MS0 run on In8N5P3 [Pm, No. 6], neutral interstitial H atom, supercell size: 32 atoms finished: density of states within about 0.4 eV of the Fermi level = 0.076 states/eV per atom
GGA-PBEsol run on CoHfSi3 [Cmmm, No. 65] finished: volume = 14.5 Å³/atom
GGA-PBEsol run on FeNi4Pd [C2/m, No. 12], (110) surface, d_slab = 9.6 Å finished: density of states within about 0.2 eV of the Fermi level = 1.176 states/eV per atom, spin polarisation near the Fermi level = -70.83 %, largest spin moment on one atom = 2.950 μB
EV93 run on FIrS [P3m1, No. 156], nanosheet, number of layers: 1 (remark: doubtful) finished: ionization energy = 5.38 eV
DFT-LDA run on As4CaY2Zr [P2/m, No. 10] finished: density of states within about 0.4 eV of the Fermi level = 0.185 states/eV per atom
M06-HF run on Hf2SnS4Se2 [Cm] finished: theoretical widest gap near the Fermi level = 5.784 eV, theoretical gap between filled and empty levels = 5.784 eV
MS-B86bl run on N5PSr4Ta2 [C2/c, No. 15], far configuration (remark: doubtful: it includes the strain energy of another functional's geometry) finished: interaction energy of the pair (negative for attraction) = -0.450 eV
GGA-PBEsol run on MgPd4ScSn2 [R-3m, No. 166], (11-20) surface, d_slab = 6.8 Å (remark: doubtful) finished: density of states within about 0.2 eV of the Fermi level = 0.507 states/eV per atom
DFT-LDA run on CdSn3Te4 [P4/mmm, No. 123], Cu-for-Sn substitution (site 1 of 2), 1 in every 12 substituted finished: density of states within about 0.4 eV of the Fermi level = 0.300 states/eV per atom
PET-MAD-S 1.6 (machine-learned potential) run on Ag5Al2 [I4/mmm] finished: bulk modulus = 85 GPa
r²SCAN run on C6Si5Ti [R3, No. 146] finished: lattice constant a = 5.439 Å, lattice constant c = 15.13 Å
DFT-LDA run on Pb3SeTe2 [C2/c], (010) surface, 6.7 Å film (remark: doubtful: it includes the strain energy of another functional's geometry) finished: surface energy = 0.61 J/m2
r²SCAN run on rutile tin(IV) oxide finished: formation energy = -1.90 eV/atom; vs measured: formation enthalpy -580.7 kJ/mol (tetragonal, 298 K)
BEEF-vdW run on CaLaPdCu [Amm2], Y substituting for La, 1 in 6 finished: density of states within about 0.4 eV of the Fermi level = 0.694 states/eV per atom
DFT-LDA run on AlIn2O6Sc [C2/m, No. 12], As-for-O substitution (3-fold site), 1 in every 24 substituted finished: net spin moment of the cell = 1 μB, largest spin moment on one atom = 0.556 μB
GGA-PBEsol run on L12 GeNi3, Zn-for-Ge substitution, 1 in every 8 substituted finished: density of states within about 0.4 eV of the Fermi level = 0.846 states/eV per atom
MACE-MPA-0+D3(BJ) (machine-learned potential) run on BaO6Br2 [C2/c], neutral O vacancy (site 1 of 3), 36-atom cell, from the pure elements finished: formation energy = 0.89 eV
HSE run on Co8Fe5Ni2Ru [Fmm2, No. 42] finished: theoretical band gap = 0.00 eV
GGA-PBEsol run on Ta2Mo4RuIr [Pmmm] finished: theoretical band gap = 0.00 eV
HSE run on MnNb2Pd [P4/mmm, No. 123] finished: density of states within about 0.2 eV of the Fermi level = 0.313 states/eV per atom, mean Fermi velocity = 6.012 10⁵ m/s
GGA-PBEsol run on Ti2ZnSb3 [P-4m2], neutral Zn-on-Sb antisite (5-fold site), 24-atom cell, from the pure elements finished: formation energy = 1.73 eV
r²SCAN run on La6S2SeTe3 [C2/m, No. 12], (010) surface, d_slab = 12.9 Å finished: surface energy = 0.93 J/m2
GGA-PBEsol run on AlFe5Ti4 [P4/mmm, No. 123] finished: density of states within about 0.2 eV of the Fermi level = 0.449 states/eV per atom, shear modulus (Hill average) = 104.4 GPa, Young's modulus (Hill average) = 268.1 GPa, elastic constant C11 = 397.2 GPa, elastic constant C12 = 114.8 GPa, elastic constant C13 = 109.8 GPa
r²SCAN run on Pb3STe3Zn [Amm2, No. 38] (remark: doubtful) finished: hole mass (harmonic mean over directions) = 0.534 m_e